TlVO2(SeO3) (Pna21): theory against experiment

### Density
| source | value | notes |
|---|---|---|
| r2SCAN | 5.61 g/cm³ | calculated |
| measured | 5.616 g/cm³ | single crystal, calculated from X-ray cell, X-ray diffraction |